DFT results

vacant N site close to the coherent, pseudomorphic Al0.25Ga0.75N/GaN(0001) interface, depth 1.6 Å in GaN, interface 1 = Ga-polar (0001) GaN meeting Al0.25Ga0.75N, 4 Ga nearest neighbours
functional: HSE06
remark: one site in one model; this method missed its lab check
vertical transition level relative to the valence band maximum of GaN, q = +1 → 0: 3.73 eV
Franck-Condon relaxation energy in charge state 0 after the vertical transition from +1: 0.65 eV
vertical transition level relative to the valence band maximum of GaN, q = 0 → +1: 2.26 eV
Franck-Condon relaxation energy in charge state +1 after the vertical transition from 0: 0.82 eV
configuration coordinate displacement ΔQ for the +1/0 transition: 3.2 amu^½ Å

O vacancy close to the GaN(0001)/Al2O3 interface, 1.1 Å deep in a-Al2O3 on N-face GaN (000-1), interface 2, 3 Al neighbours
functional: HSE06
remark: one site in one model; the defect moves or rebonds away from this site; this method missed its lab check; includes rebonding
vertical transition level relative to the valence band maximum of GaN, q = +1 → 0: 3.39 eV
Franck-Condon relaxation energy in charge state 0 after the vertical transition from +1: 1.96 eV
vertical transition level relative to the valence band maximum of GaN, q = 0 → +1: 0.41 eV
Franck-Condon relaxation energy in charge state +1 after the vertical transition from 0: 1.02 eV
configuration coordinate displacement ΔQ for the +1/0 transition: 13.7 amu^½ Å

near-interface Ga dangling bond with three N back-bonds at SiO2/GaN(1-100), 0.7 angstroms inside the GaN from interface 2
functional: HSE06
remark: one site in one model; one charge is only metastable; this method failed its lab check on Si and SiC
vertical transition level relative to the valence band maximum of GaN, q = -1 → 0: 2.69 eV
Franck-Condon relaxation energy in charge state 0 after the vertical transition from -1: 1.10 eV
configuration coordinate displacement ΔQ for the 0/-1 transition: 3.3 amu^½ Å

interstitial H near the pseudomorphic Al0.5Ga0.5N/GaN(0001) interface, interface 1: Ga-face GaN(0001)/Al0.5Ga0.5N, 5.3 Å into GaN, coordination: 1 N (q = +1), 3 Ga (q = -1)
functional: HSE06
remark: one site in one model; one charge is only metastable; this method missed its lab check; includes rebonding
vertical transition level relative to the valence band maximum of GaN, q = 0 → +1: 0.03 eV
Franck-Condon relaxation energy in charge state +1 after the vertical transition from 0: 3.76 eV
configuration coordinate displacement ΔQ for the +1/0 transition: 7.4 amu^½ Å

an N vacancy near the interface of Si3N4 on the polar faces of GaN, 6.0 Å into the GaN from interface 2, the N face, (000-1), of GaN against Si3N4, at a site bonded to 4 Ga
functional: HSE06
remark: one site in one model; a metastable level; this method missed its lab check
vertical transition level relative to the valence band maximum of GaN, q = +2 → +1: 1.21 eV
Franck-Condon relaxation energy in charge state +1 after the vertical transition from +2: 0.91 eV
configuration coordinate displacement ΔQ for the +2/+1 transition: 3.5 amu^½ Å

near-interface Ga dangling bond with three N back-bonds at Al2SiO5/GaN(0001), 0.8 Å into the GaN from its (0001) gallium-face interface with Al2SiO5 (interface 1)
functional: HSE06
remark: one site in one model; this method failed its lab check on Si and SiC
vertical transition level relative to the valence band maximum of GaN, q = 0 → +1: 1.77 eV
Franck-Condon relaxation energy in charge state +1 after the vertical transition from 0: 1.15 eV
configuration coordinate displacement ΔQ for the +1/0 transition: 3.9 amu^½ Å